Computed values

At the r²SCAN level, LaRhIn (C2/m) shows a color coordinate L* of 77, a CIELAB a* of 1, a b* value of 5 and a C* (CIELAB color) of 5. At the r²SCAN level, cubic Ir2Sc2O7 (Fd-3m, No. 227) shows a color coordinate L* of 47, a CIELAB a* of -1, a b* value of -9 and a C* (CIELAB color) of 9. According to r²SCAN+rVV10, BaPdAs (P63/mmc) has a color coordinate L* of 73, a CIELAB a* of -4, a b* value of 7 and a C* (CIELAB color) of 8. At the r²SCAN level, tetragonal NbHf2Si2 (P4/mbm, No. 127) shows a color coordinate L* of 74, a CIELAB a* of 1, a b* value of 2 and a C* (CIELAB color) of 2.